Task: estimate the hybrid DFT (HSE06) result for Re_{Cu} in chalcopyrite AlCuTe2 (1 out of 10) (remark: doubtful).
Answer: calculated largest spacing between adjacent energy levels near the Fermi level 0.642 eV and calculated occupied-unoccupied gap 0.642 eV
In experiments on undoped AlCuTe2 (I-42d), the band gap is 2.06 eV (approximate).

Task: estimate the DFT (r2SCAN) result for a neutral As vacancy (site 2 of 3) in Ca2Pd3AuAs4 [P-4m2] (40-atom cell).
Answer: mean radial shift ⟨Δr⟩ of the defect's first neighbours (negative if inward) -0.026 Å and displacement d_max of the most displaced host atom 0.127 Å

Q: What does r2SCAN+D3(BJ) give for a sheet of N2S3Cl2 [P21] (2 layers) (remark: doubtful)?
A: The IP is 5.99 eV.

Q: What does MACE-MPA-0 (machine-learned potential) give for C4CrMo3 [Imm2, no. 44]?
A: The frequency of the lowest Γ-point optical mode (negative values denote imaginary frequencies) is 155.2 cm^-1.

Task: estimate the HISS+SOC result for the (11-20) surface of BaPPd [P63/mmc, no. 194] (slab thickness = 8.3 Å).
Answer: IP 3.27 eV

Q: What does hybrid DFT (HSE06) give for the (11-20) surface of Cd5S3Te2 [R3m, no. 160] (slab thickness = 4.3 Å)?
A: The calculated direct band gap is 2.896 eV.

Task: estimate the DFT (PBEsol) result for Sb_{Te} (site 1 of 3) in Cd8SeTe7 [Fmm2, no. 42] (doped with 14.3% antimony).
Answer: calculated largest spacing between adjacent energy levels near the Fermi level 0.361 eV and calculated occupied-unoccupied gap 0.000 eV

Task: estimate the r2SCAN+SOC result for S_{P} in BaO8P2Y [P-3m1, no. 164] (1 out of 6).
Answer: DOS within ~0.4 eV of EF 0.664 states/eV per atom

Q: What does optB88-vdW give for the (11-20) surface of AsCNbTi [P-6m2, no. 187] (slab thickness = 8.1 Å) (remark: doubtful: it includes the strain energy of another functional's geometry)?
A: The surface formation energy is 2.40 J m⁻².

Task: estimate the DFT (r2SCAN) result for Se_{P} (site 2 of 6) in B2Ga2P3Sb [P1, no. 1] (1 out of 12) (remark: doubtful).
Answer: ΔE_sub 1.18 eV

Q: What does DFT (PBEsol) give for the (0001) surface of Ca2Pd6Si [R-3m, no. 166] (slab thickness = 10.1 Å)?
A: The workfunction is 4.58 eV.

Q: What does revTPSS give for BiGe2O7Sb [C2, no. 5]?
A: The calculated bandgap is 1.85 eV.